At the r2SCAN molecular dynamics level, the recoil ejection of F from the surface of initially bare Ge(100), with buckled dimers (p(2×2)), then modified (added F: 6.3 per nm²) (kick along the outward normal to the F atom, which has 1 F-Ge bond to the surface and is outermost, 1.28 nm² cell at 0 K, one trajectory after a recoil of 5.165 eV) shows a greatest force pulling the F back of 3.55 eV/Å, a rise of the F at the greatest force of 0.53 Å, an angle of its flight from the normal (as the F comes clear) of 24 degrees, a kinetic energy of its lateral motion (as the F comes clear) of 0.09 eV, a kinetic energy of the slab (as the F comes clear) of 0.18 eV and a largest displacement in the slab (as the F comes clear) of 0.44 Å.